DFT results

compound & symmetry & case & method & remark & surface energy σ [J m⁻²] \\
\hline
trigonal Ca2Ag6Zn & P-3m1 & (10-10) facet, 10.1 Å thick film & HSE12s & doubtful: it includes the strain energy of another functional's geometry & 0.7 \\
tetragonal CaMgPt2Al & I-4m2 & (100) facet, 12.3 Å thick film & DFT (LDA) & doubtful: it includes the strain energy of another functional's geometry & 1.2 \\
tetragonal Ti2Nb & I4/mmm & (001) facet, 17.5 Å thick film & HISS & doubtful: it includes the strain energy of another functional's geometry & 1.7 \\
cubic LiTaRuSi & F-43m & (110) facet, 14.8 Å thick film & vdW-DF-cx & doubtful: it includes the strain energy of another functional's geometry & 2.6 \\
D019 WIr3 & P6_3/mmc & (10-11) facet, 16.1 Å thick film & PET-OMat-S (machine-learned potential) & - & 3.1 \\
tetragonal Cd2SnGeAs4 & I-4 & (100) facet, 12.0 Å thick film & PET-OMAD-S (machine-learned potential) & - & 0.6 \\
tetragonal PdAuSn & I4mm & (110) facet, 7.5 Å thick film & DFT-PBEsol & - & 0.7 \\
tetragonal TiRh4Al5 & P4/mmm & (110) facet, 6.3 Å thick film & hybrid DFT (HSE06) & doubtful: it includes the strain energy of another functional's geometry & 2.1 \\